First-principles data

Compound  Space group  Case  Method  Result
LaCa  R-3m  nonmagnetic calculation  r2SCAN  density 3.73 g/cm^3; cohesive energy E_c 2.92 eV atom⁻¹; density of states at the Fermi energy 1.98 per eV per atom
Ba4CuAlSb4  I222  -  r2SCAN+rVV10  density 5.29 g/cm^3; E_compound − E_competing phases 28 meV/atom; cohesive energy E_c 3.80 eV atom⁻¹
GaFe3TiHf  R3m  -  r2SCAN  density 9.04 g/cm^3; E_compound − E_competing phases 17 meV/atom; cohesive energy E_c 4.96 eV atom⁻¹; density of states at the Fermi energy 0.57 per eV per atom
Ni4Si3B  Pm  -  r2SCAN  density 6.24 g/cm^3; E_compound − E_competing phases 116 meV/atom; cohesive energy E_c 5.17 eV atom⁻¹; density of states at the Fermi energy 0.24 per eV per atom
RuGa2OS2  Pc  -  r2SCAN+rVV10  density 4.95 g/cm^3; E_compound − E_competing phases 135 meV/atom
VSnF4  Pna21  -  r2SCAN+U+rVV10  density 4.96 g/cm^3; E_compound − E_competing phases 46 meV/atom
CrVTiSb3  P-6c2  -  r2SCAN  density 6.59 g/cm^3; E_compound − E_competing phases 19 meV/atom; cohesive energy E_c 3.72 eV atom⁻¹; density of states at the Fermi energy 0.41 per eV per atom
Lu13Co18H24  P4/mmm  -  r2SCAN  density 9.31 g/cm^3; E_compound − E_competing phases 39 meV/atom; cohesive energy E_c 4.06 eV atom⁻¹; density of states at the Fermi energy 0.35 per eV per atom
Ti3Fe4Ge  P4/mmm  -  r2SCAN  density 7.44 g/cm^3; E_compound − E_competing phases 125 meV/atom; cohesive energy E_c 4.81 eV atom⁻¹; density of states at the Fermi energy 0.04 per eV per atom
Mo3TiAlN6  P6322  -  PBEsol  density 6.90 g/cm^3; E_compound − E_competing phases 26 meV/atom; density of states at the Fermi energy 0.42 per eV per atom
Cu4Nb  Immm  -  r2SCAN  density 9.01 g/cm^3; E_compound − E_competing phases 47 meV/atom; cohesive energy E_c 4.37 eV atom⁻¹; density of states at the Fermi energy 0.50 per eV per atom
SnZrHfO6  P21/c  -  r2SCAN+rVV10  density 7.68 g/cm^3; E_compound − E_competing phases 57 meV/atom; cohesive energy E_c 6.84 eV atom⁻¹
VSrO3F  Pnma  -  r2SCAN+rVV10  density 4.30 g/cm^3; E_compound − E_competing phases -3 meV/atom; cohesive energy E_c 5.94 eV atom⁻¹
Sc2In2N3  P-3m1  -  r2SCAN  density 5.65 g/cm^3; E_compound − E_competing phases 391 meV/atom; cohesive energy E_c 4.77 eV atom⁻¹; density of states at the Fermi energy 0.16 per eV per atom
CrTaTi  P4122  -  r2SCAN  density 9.88 g/cm^3; E_compound − E_competing phases 66 meV/atom; cohesive energy E_c 5.31 eV atom⁻¹; density of states at the Fermi energy 0.71 per eV per atom
MnBe3  I4/mmm  -  r2SCAN  density 4.05 g/cm^3; cohesive energy E_c 3.74 eV atom⁻¹; density of states at the Fermi energy 0.13 per eV per atom
Zn36O35  P3m1  nonmagnetic calculation  r2SCAN  density 5.76 g/cm^3; cohesive energy E_c 3.75 eV atom⁻¹
Bi2PbAg2Ba4Te4Se2  R-3m  -  r2SCAN+rVV10  density 6.33 g/cm^3; E_compound − E_competing phases 111 meV/atom; cohesive energy E_c 3.78 eV atom⁻¹; density of states at the Fermi energy 0.02 per eV per atom
PbMgCa  P4/nmm  -  r2SCAN  density 5.35 g/cm^3; E_compound − E_competing phases 17 meV/atom; cohesive energy E_c 2.77 eV atom⁻¹; density of states at the Fermi energy 0.05 per eV per atom
NbAuSbTe4  P3  -  r2SCAN+rVV10  density 7.53 g/cm^3; E_compound − E_competing phases 99 meV/atom; cohesive energy E_c 3.55 eV atom⁻¹; density of states at the Fermi energy 0.48 per eV per atom
Zn2Ca3O5  Pmn21  -  r2SCAN  density 4.23 g/cm^3; E_compound − E_competing phases 26 meV/atom; cohesive energy E_c 4.90 eV atom⁻¹
MoCuS2  Pc  -  r2SCAN+rVV10  density 5.64 g/cm^3; E_compound − E_competing phases 183 meV/atom; cohesive energy E_c 4.63 eV atom⁻¹; density of states at the Fermi energy 0.26 per eV per atom
VHf2N4  Pnma  -  r2SCAN  density 10.12 g/cm^3; E_compound − E_competing phases 176 meV/atom; cohesive energy E_c 6.68 eV atom⁻¹
InSn3Sb  R3m  -  r2SCAN+rVV10  density 5.65 g/cm^3; E_compound − E_competing phases 13 meV/atom; cohesive energy E_c 3.23 eV atom⁻¹; density of states at the Fermi energy 0.01 per eV per atom